Calculated properties

GdAgAl3 (No. 107) / PBEsol (remark: doubtful) / density of electronic states g(E) within roughly 0.2 eV on either side of the Fermi level 0.271 states/eV per atom / spin polarisation in the vicinity of the Fermi level -20.90 %
Ba4Fe2CuBi8 (I-42m) / PBE / highest spin moment of any atom 2.730 μ_B
In2GaAlO6 (Cm), +1% biaxial strain in the (100) plane, other dimensions held / PBE / ⟨dNN⟩ 1.938 angstrom / shortest Ga–neighbor distance in the first coordination shell 1.943 angstrom / longest Ga–neighbour distance in the first coordination sphere 2.220 angstrom
PbYGaO4 (No. 107) / MACE-MPA-0+D3(BJ) (machine-learned potential) / average volume per atom 12.9 A^3/atom
SnGe15 (No. 156) / PBEsol / heat of formation 0.02 eV per atom
K5NaTe3 (P-62m) / PET-MAD-S 1.6+D3(BJ) (machine-learned potential) / heat of formation -1.08 eV per atom
cotunnite SrF2 / PBEsol / heat of formation -3.90 eV per atom [experimental value: SrF2 (cubic, Fm-3m): formation enthalpy -1233 kJ/mol, or -4.26 eV/atom]
PbZn5S3Se3 (No. 156), in the unit cell of CdZn5S3Se3 / PBE / computed electronic band gap 1.05 eV
TiO2 (No. 152), +1% uniaxial deformation along [11-20], cell otherwise fixed / GFN1-xTB (tight binding) (remark: doubtful) / mh* (harmonic average over directions) 2.627 m_e [experimental value: unstrained TiO2 (anatase, I41/amd): hole mass 0.8 m_e]
InSe, isolated sheet, biaxial in-plane strain ε = +2% / PBE0@PBE / computed direct band gap 2.390 eV
PtPdSe2S2, isolated sheet, +1.5% uniaxial strain along the shortest lattice vector / PBEsol+SOC (remark: doubtful) / electron affinity 4.56 eV
MnZnOS (No. 156), -2.25% uniaxial deformation along [0001], cell otherwise fixed / SevenNet-l3i5 (machine-learned potential) (remark: without LO-TO splitting) / ω_max(Γ) 412 cm^-1
GaInAlN3 (No. 156) / PET-OMat-S (machine-learned potential) / average volume per atom 10.4 A^3/atom
RhCuAl (No. 156) / PET-OMat-S (machine-learned potential) / bulk modulus 147 GPa
RuSi2 (No. 225) / PBEsol / density of electronic states g(E) within roughly 0.2 eV on either side of the Fermi level 0.733 states/eV per atom / avg. Fermi velocity vF 5.725 10⁵ m/s
Sn3GeS4Se4 (P-3m1) / vdW-DF / heat of formation -0.32 eV per atom
Be (No. 194), external pressure of 16 GPa / r2SCAN+rVV10 / ρλ along the c-axis 24.35 10⁻¹⁶ Ω m²
V4MnGeSi2 (I4/mcm) / PBE / unit-cell parameter a 9.336 angstrom / c-axis lattice parameter 4.805 angstrom
InAlPAs (No. 160), biaxial ε∥ = +2%, (10-10) plane / GFN1-xTB (tight binding) / E_strain 5.259 meV atom⁻¹ / average in-plane stress (tensile positive) 1.816 GPa
Fe5Pt2Ni4Ag (No. 25) / vdW-DF2 / density of electronic states g(E) within roughly 0.4 eV on either side of the Fermi level 0.775 states/eV per atom / spin polarisation in the vicinity of the Fermi level -54.07 % / highest spin moment of any atom 2.849 μ_B
InBNSb (P-6m2) / PBE+D3 / average volume per atom 20.2 A^3/atom
GaAl6Sb7 (I-4m2), +1% biaxial strain in the (001) plane / PBEsol / mh* (harmonic average over directions) 0.144 m_e / E_strain 1.426 meV atom⁻¹ / average in-plane stress (tensile positive) 0.780 GPa
LaGdCuO4 (Cmmm) / PBEsol / average volume per atom 13.2 A^3/atom
double perovskite Sr2AlSbO6, external pressure of 20 GPa / PBE+D4 / average volume per atom 10.8 A^3/atom
CuRu2P2I2 (No. 216) / rSCAN / density of electronic states g(E) within roughly 0.4 eV on either side of the Fermi level 0.403 states/eV per atom
YNi2B2C (No. 139) / rSCAN / average volume per atom 10.7 A^3/atom
HfMoCN (No. 156), biaxial ε∥ = -1.5%, (0001) plane / PBEsol / out-of-plane strain ε⊥ for the (0001) orientation 0.788 %
SrNi2B2O7 (No. 5) / r²SCAN / net magnetic moment μ 0.00 μ_B/atom
WTiO4 (No. 14), uniaxially strained by +1% along [100] / PBE / density of electronic states g(E) within roughly 0.4 eV on either side of the Fermi level 0.555 states/eV per atom / E_strain 0.432 meV atom⁻¹ / uniaxial stress σ (positive in tension) 1.686 GPa
Ba2TiSnO6 (No. 123), ε_biax = +1.5% in the (001) plane, all other strains zero / LDA / E_strain 7.695 meV atom⁻¹ / average in-plane stress (tensile positive) 6.101 GPa
InGaSSe, isolated sheet, biaxial in-plane strain ε = -1% / LDA (remark: doubtful) / electron affinity 4.35 eV
AgAuCd2Bi2 (No. 160), biaxial ε∥ = +0.5%, (0001) plane / SevenNet-l3i5 (machine-learned potential) / average volume per atom 26.2 A^3/atom